Calculated properties

[r2SCAN+U] Sr4FeSbO8 (Cmmm): CBM effective mass = 29.00 m_0
[r2SCAN+rVV10] C13H13N3O3 (P-1): nitrogen 2p occupation number per atom = 2.8, centroid of the occupied N 2p PDOS (E_VBM = 0) = -6.16 eV
[DFT (r2SCAN)] Y3AgAl3Sn2 (P-62m): volume per atom = 22.5 Å³/atom
[hybrid DFT (HSE06)] Tl2RaS2 (R-3m): computed energy band gap = 2.30 eV
[r2SCAN+U] Sr2BiNiO6 (P21/c): average QTAIM atomic volume of Sr = 15.8 Å³, average QTAIM atomic volume of Bi = 12.2 Å³, average QTAIM atomic volume of Ni = 7.8 Å³, average QTAIM atomic volume of O = 13.0 Å³
[DFT (r2SCAN)] Cr2RhB2 (Immm): Drude plasma energy ħΩ_p = 2.40 eV, Fermi-surface rms average of vF = 2.26 ×10⁵ m/s, λ × ρ0 = 20.7 ×10⁻¹⁶ Ω m², smallest principal plasma frequency = 2.06 eV, largest intraband plasma frequency = 2.76 eV, ρλ along the most favorable axis = 16.2 ×10⁻¹⁶ Ω m²
[DFT (r2SCAN)] Ti2SbN (P63/mmc): orbital-resolved DOS at EF for Ti 3d (eV⁻¹ per Ti atom) = 0.70, orbital-resolved DOS at EF for Sb 5s (eV⁻¹ per Sb atom) = 0.015, orbital-resolved DOS at EF for Sb 5p (eV⁻¹ per Sb atom) = 0.31, orbital-resolved DOS at EF for N 2p (eV⁻¹ per N atom) = 0.071
[r2SCAN+rVV10] Rb2HfI4Br2 (I4/mmm): E(VB) − E(VB−1) = 0.16 eV